Simulation summary

[r2SCAN ΔSCF on r2SCAN+rVV10 geometries] bare Rh(111) slab, surface Rh atom (bonded to 9 Rh, and to Zn of the adsorbate; level with the adsorbate-free surface's top heavy atom; one of 3 alike) beside reacted ZnEt2 (split into C2H5Zn (on Rh) and C2H5 (on Rh)), coverage 1.01 per nm² (remark: its lab check passed, but had no case like this; other products may be lower): E_B(Rh 3d5/2) (E_F = 0, calibrated to one experimental line) = 306.81 eV, ΔE_B(Rh 3d5/2) relative to the substrate line = -0.41 eV, Rh 3d5/2 initial-state shift vs. the substrate line = -0.48 eV, final-state contribution to the Rh 3d5/2 core-level shift relative to the substrate peak = 0.07 eV